Calculated properties

a-InGaZnO4 (cooling rate 3 K/ps), O atom (bonded to 2 Ga and 2 Zn; 2.78 Å from the defect) at an O vacancy holding two H (charge +2; as one H on metal and a hydroxyl; the missing O was bonded to 1 In, 1 Ga and 2 Zn; nearest metals Ga at 1.9 Å, Zn at 2.1 Å, Zn at 2.5 Å, In at 2.6 Å and Ga at 3.5 Å) / r2SCAN meta-GGA (remark: such values missed their lab check; a learned potential made the glass; includes a lasting rearrangement of the glass) / oxygen-17 quadrupolar coupling C_Q 4.70 MHz / electric field gradient asymmetry parameter 0.16